Computed values

At the AM05+U level, SnTiSr2O6 (space group Fm-3m) shows a Γ-point frequency of the computational cell's topmost phonon branch of 819.1 cm⁻¹. At the r2SCAN meta-GGA level, Ge_In (next to 3 As and 1 P) in ordered In0.4Ga0.6P0.4As0.6 (space group Cm) (1 in 6) shows an a of 7.036 Å, a length of lattice vector b of 4.052 Å, a unit-cell edge length c of 16.85 Å, a ⟨d⟩ from the doped site to its 4 NNs of 2.448 Å and a ΔV/V (per-atom volumes) of -0.617 %.